Calculated properties

[r2SCAN+U] triclinic O₆ScSr₂W (space group P1̄, no. 2): n-type DOS effective mass = 1.9 mₑ, effective density of states in the conduction band at 300 K = 6.5e+19 cm⁻³, ΔE to next CB (same spin) = 0.08 eV, effective hole mass = 5.5 mₑ, DOS effective mass m*_DOS (holes) = 11 mₑ, effective valence band density of states (300 K) = 9.4e+20 cm⁻³
[r2SCAN+rVV10] orthorhombic La₄S₂SbTe (space group Imma, no. 74): absorptive part of the interband relative permittivity at 0.5 eV = 37, absorptive part of the interband relative permittivity at 0.75 eV = 16, absorptive part of the interband relative permittivity at 1 eV = 8.5, absorptive part of the interband relative permittivity at 1.25 eV = 6.7, absorptive part of the interband relative permittivity at 1.5 eV = 4.9, absorptive part of the interband relative permittivity at 2 eV = 3.9
[r2SCAN] tetragonal CrGaZn₂ (space group P4/mmm, no. 123): theoretical band-gap energy = 0.00 eV
[r2SCAN shifted to the HSE06 gap] triclinic Ga₃NO₃ (space group P1, no. 1): principal refractive index at 589 nm (20° from a) = 1.91, n (λ = 589 nm, E at 38° to b) = 1.91, refractive index at 589 nm at 16° to the c axis = 1.92
[r2SCAN] rhombohedral Al₂Ba₃Mg₇ (space group R3̄m, no. 166): absorptive part of the interband relative permittivity at 3 eV = 9.0, absorptive part of the interband relative permittivity at 5 eV = 2.0
[r2SCAN+rVV10] monoclinic C₁₂H₂₄Br₂CaN₆O₇ (space group C2, no. 5): 46 component of the elastic stiffness tensor in Voigt notation = -2.2 GPa
[r2SCAN] rhombohedral Bi₂CaO₆Sn (space group R3, no. 146): compression modulus = 78 GPa
[r2SCAN+rVV10] La2CuSb4 (space group P-4m2): reflectance at a wavelength of 450 nm = 39 %, reflectance at a wavelength of 550 nm = 40 %, reflectance at a wavelength of 633 nm = 41 %, reflectance at a wavelength of 650 nm = 42 %
[r2SCAN] La8Al2Sn (space group Immm): mean La Bader volume = 30.0 Å^3, mean Al Bader volume = 34.7 Å^3, mean Sn Bader volume = 41.4 Å^3
[r2SCAN+rVV10] orthorhombic As₆Ga₂Sr₅ (space group Pbam, no. 55): n-type DOS effective mass = 0.61 mₑ, effective density of states in the conduction band at 300 K = 1.2e+19 cm⁻³, CB1–CB2 separation = 0.00 eV, effective hole mass = 0.53 mₑ, DOS effective mass m*_DOS (holes) = 1.7 mₑ, effective valence band density of states (300 K) = 5.4e+19 cm⁻³
[r2SCAN] cubic Au₄LaSr₃ (space group Im3̄m, no. 229): absorptive part of the interband relative permittivity at 0.5 eV = 30, absorptive part of the interband relative permittivity at 0.75 eV = 11, absorptive part of the interband relative permittivity at 1 eV = 6.9, absorptive part of the interband relative permittivity at 1.25 eV = 6.6, absorptive part of the interband relative permittivity at 1.5 eV = 9.2, absorptive part of the interband relative permittivity at 2 eV = 3.7
[r2SCAN] hexagonal AgNiSe₂ (space group P6₃/mmc, no. 194): E_f = -0.21 eV/atom
[r2SCAN] rhombohedral IrRbS₂ (space group R3̄m, no. 166): volume per atom = 21.1 A^3/atom
[r2SCAN] hexagonal Ge₃LaW (space group P6₃/mmc, no. 194): modulus of rigidity = 77.4 GPa, Young's modulus E = 192 GPa, Poisson ratio = 0.24, density ρ = 9.06 g/cm³, bulk modulus (K) = 122 GPa, universal elastic anisotropy (A_U) = 0.00
[r2SCAN+rVV10] monoclinic AsBr₆Rb₃ (space group P2₁/c, no. 14): mean Rb Bader volume = 29.1 Å^3, mean As Bader volume = 15.8 Å^3, mean Br Bader volume = 42.2 Å^3
[r2SCAN] orthorhombic Ru₂ScSi (space group Cmcm, no. 63): electric field gradient V_zz at Sc = -1.05 ×10²¹ V/m², EFG asymmetry (Sc) = 0.44, absolute value of eQV_zz/h at the scandium nucleus = 5.59 MHz, highest Sc NQR frequency = 1.17 MHz, electric field gradient V_zz at Ru = -4.47 ×10²¹ V/m², EFG asymmetry (Ru) = 0.71